Computed values

Task: estimate the r2SCAN meta-GGA result for a regular O atom near the interface of amorphous Al2O3 on amorphous InGaZn4O7 (5.1 Å into the amorphous Al2O3 from interface 2, total charge +1, reaction: O-H → H on another O, sought towards the channel's middle) (remark: one path at one site in one model; not checked against measurements).
Answer: E_a (forward) 1.60 eV

Q: What does optB88-vdW//PBE0-D3(BJ) give for the gas-phase reaction HCHO → CO + H2 (remark: the same calculation in ωB97M-V missed its lab check on main-group barriers)?
A: The single-step activation enthalpy at 298 K is 310.7 kJ/mol.

Task: estimate the rev-vdW-DF2//r2SCAN+rVV10 result for the reaction SiH2(NEt2)2 → C8H21N2Si* + H* (by C-H scission; SiH2(NEt2)2 = bis(diethylamino)silane) on Ru(0001) (clean surface) (slab cell with a surface area of 1.57 nm²) (remark: r2SCAN+rVV10 missed its lab check on barriers; a lower path may exist; other bonds change too).
Answer: ΔE_TS (vs. separated reactants) -3.05 eV and largest E_a from a path minimum 0.62 eV

Task: estimate the HSE06 on r2SCAN geometries result for an O atom (bonded to 2 In and 1 Zn; 3.57 Å from the defect) at an O vacancy (charge 0; the missing O was bonded to 2 Ga and 3 Zn; nearest metals Zn at 1.7 Å, Ga at 1.7 Å, Ga at 2.3 Å, Zn at 2.4 Å and Zn at 2.5 Å) in low-density non-crystalline InGaZnO4 (mass density 5.53 g/cm³) (remark: such values missed their lab check; a learned potential made the glass).
Answer: oxygen-17 quadrupolar coupling C_Q 5.38 MHz

Task: estimate the r2SCAN meta-GGA result for N-site Ru in trigonal Ta2N in P-31m (energetically preferred site among the inequivalent ones).
Answer: net Bader charge of ruthenium -1.54 e, Ru magnetic moment 0.0 Bohr magnetons, defect relaxation volume 16.0 Å^3 and minimum Ru-Ta distance 2.29 Å

Q: What does PBEsol at r2SCAN's lattice give for the complex formed by Si-site Sc and a C interstitial in 4H-SiC (4H structure, net charge -1, Cs-symmetric geometry)?
A: The length of the defect's C-C bond is 1.360 Å.

Task: estimate the HSE06-D3(BJ)//r2SCAN+rVV10 result for the reaction Br* + H* → HBr(g) (recombinative desorption) at the two atoms of one dimer (Si-Br and Si-H) on otherwise saturated Cl/Si(001)-(2×1) surface (lateral cell size 2.36 nm²) (remark: r2SCAN+rVV10 missed its lab check on barriers; the saddle may be that of another motion).
Answer: E_a 2.52 eV, transition-state energy relative to the adsorbed products 0.13 eV and overall ΔE‡ including the desorption step (greatest rise from any state to any that follows it) 3.11 eV

Task: estimate the rev-vdW-DF2 on r2SCAN+rVV10 geometries result for the reaction Si-O + H2 → Si-H + H-O of one molecule with one Si-O bond in amorphous Si2N2O (at one 1.63 Å bond picked for a low transition state, with the attacked Si bonded to 3 O and 1 N, and the leaving O to 2 Si at an angle of 120° to the bond) (remark: not checked against measurements; a learned potential made the glass).
Answer: reactant complex energy with respect to the isolated molecule and the empty glass -0.11 eV